Computed values

Ru2FeSn (Fm-3m), (110) surface plane, 4.3 Å film | r²SCAN (remark: doubtful: it includes the strain energy of another functional's geometry) | γ_surf: 1.96 J/m²
hexagonal barium titanium oxide (P63/mmc) | HSE06 | calculated largest spacing between adjacent energy levels near the Fermi level: 3.264 eV | calculated energy gap between occupied and unoccupied states: 3.264 eV; vs observed: BaTiO3 (tetragonal, P4mm): band gap = 3.26 eV (298 K)
ZnCdIn2Al2O8 (Imm2) | r²SCAN | mean nearest-neighbour (NN) distance of zinc for a coordination number of 4: 2.058 Å
InGaSb2 (P3m1), (11-20) surface plane, 4.5 Å film | HSE06 | E_vac − E_VBM: 5.44 eV
covellite cupric sulfide, (0001) surface plane, 21.6 Å film | PBEsol | work function Φ: 3.77 eV
ferroelectric orthorhombic hafnium dioxide, (100) surface plane, 5.2 Å film | PBE | E_vac − E_VBM: 7.43 eV
Ta2O2F3 (C2/c) | r²SCAN (remark: doubtful) | D(E) averaged from about 0.4 eV below to about 0.4 eV above E_F: 0.372 states/eV per atom
Mo2AlN3 (R32) | PET-OMat-S (machine-learned potential) | formation energy: -0.51 eV per atom